Q: What does r2SCAN+rVV10 give for the (20-1) facet of NO2F (space group C2/c, No. 15)?
A: The surface energy is 0.10 J/m².